r2SCAN run on TiAl [P4/mmm], L1₀, constant hydrostatic pressure of −2 GPa, tensile loading along [001], remaining stress components relaxed, stress and strain relative to the hydrostatically stretched reference (remark: past the first instability in r2SCAN) finished: bond distance r_Ti–Al (bond with the largest elongation, ε_tensile = 20%) = 3.110 angstrom, bond distance r_Ti–Al (bond with the largest elongation, ε_tensile = 22.5%) = 3.148 angstrom, bond distance r_Ti–Al (bond with the largest elongation, ε_tensile = 25%) = 3.187 angstrom, bond distance r_Ti–Al (bond with the largest elongation, ε_tensile = 27.5%) = 3.226 angstrom, bond distance r_Ti–Al (bond with the largest elongation, ε_tensile = 30%) = 3.266 angstrom, bond distance r_Ti–Al (bond with the largest elongation, ε_tensile = 32.5%) = 3.306 angstrom